Calculated properties

| crystal | symmetry | case | functional | result |
|---|---|---|---|---|
| TiVO3 | R3c | double counting: fixed, kelvin: 600 | r2SCAN+DMFT at 600 K with a fixed double counting, paramagnetic | largest long-lived local moment along one axis in paramagnetic DMFT 2.47 Bohr magnetons |
| TiV2O4 | No. 227 | double counting: fixed, bands: pbesol, kelvin: 600 | PBEsol+DMFT at 600 K with a fixed double counting, paramagnetic | largest long-lived local moment along one axis in paramagnetic DMFT 2.81 Bohr magnetons; largest DMFT instantaneous on-site magnetic moment (z component) 2.92 Bohr magnetons |
| Li2CuO2 | No. 71 | u: 10.2, double counting: following, bands: pbesol, kelvin: 600 | PBEsol+DMFT at 600 K with U = 10.2 eV, paramagnetic | largest long-lived local moment along one axis in paramagnetic DMFT 0.85 Bohr magnetons; largest DMFT instantaneous on-site magnetic moment (z component) 0.94 Bohr magnetons |
| SrCaCu(PO4)2 | No. 2 | double counting: fixed, bands: pbesol, kelvin: 600 | PBEsol+DMFT at 600 K with a fixed double counting, paramagnetic | largest long-lived local moment along one axis in paramagnetic DMFT 0.82 Bohr magnetons; largest DMFT instantaneous on-site magnetic moment (z component) 0.91 Bohr magnetons |
| BaCo2(AsO4)2 | No. 148 | double counting: following, kelvin: 600 | r2SCAN+DMFT at 600 K, paramagnetic | largest long-lived local moment along one axis in paramagnetic DMFT 2.86 Bohr magnetons; largest DMFT instantaneous on-site magnetic moment (z component) 2.89 Bohr magnetons |
| tetragonal spinel CuCr2O4 | - | double counting: fixed, bands: pbesol, kelvin: 600 | PBEsol+DMFT at 600 K with a fixed double counting, paramagnetic | largest long-lived local moment along one axis in paramagnetic DMFT 2.89 Bohr magnetons; largest DMFT instantaneous on-site magnetic moment (z component) 3.05 Bohr magnetons |
| Mn2TiO4 | P4322 | u: 6.6, double counting: following, bands: pbesol, kelvin: 600 | PBEsol+DMFT at 600 K with U = 6.6 eV, paramagnetic | largest long-lived local moment along one axis in paramagnetic DMFT 4.83 Bohr magnetons; largest DMFT instantaneous on-site magnetic moment (z component) 4.85 Bohr magnetons |
| YMoO3 | No. 62 | - | r2SCAN+DMFT at 600 K, paramagnetic | largest long-lived local moment along one axis in paramagnetic DMFT 2.67 Bohr magnetons |